DFT results

- LaCu2Ga3 (#191), substitutional Pb impurity at the Ga site, 1 in 18: vdW-DF3-opt1 (remark: doubtful: it includes the strain energy of another functional's geometry) energy of substitution 1.2 eV
- (010) Ag5Sn surface (#12), 8.8 Å film: DFT-HSE06 (remark: doubtful: it includes the strain energy of another functional's geometry) E_surf 0.8 J m⁻²